We ran HSE06 ΔSCF on r2SCAN+rVV10 geometries on a Cl atom (in ClHf; bonded to Hf) of the adsorbed product of the step O-H* + (O)2HfCl2* → (O)3HfCl* + HCl (earlier: HfCl4 binds at O-H and loses Cl as HCl, then the grafted group loses Cl as HCl to another O-H) on amorphous SiO2 with 4.1 OH groups/nm² (coverage 0.69 per nm²) (remark: its lab check passed, but had no case like this; one small patch, and a learned potential made the glass; the surface is metastable, as it has a lower form; the product may have lower forms) and found that its core-level Cl 2p3/2 binding energy (from the vacuum level of the adsorbate-free surface, calibrated to one measured line) is 205.31 eV.